- 3C-SiC, vacancy–oxygen complex (V_C–O_C): DFT-HSE06 binding energy of the complex (positive = bound) for EF at the VBM -1.61 eV, binding energy of the complex (positive = bound) for EF at midgap -0.09 eV, binding energy of the complex (positive = bound) for EF at the CBM 2.16 eV, binding energy of the complex (positive = bound) for neutral defects 2.16 eV
- PtIn6Ge2O9 (space group Fm-3m), F on O's site, site 4b at 0.5 0.5 0.5, in the growth that favours it most: r2SCAN with HSE06 band edges ΔEf(q = +1) with the Fermi energy at the VBM -1.98 eV, ΔEf(q = 0) with the Fermi energy at the VBM 0.55 eV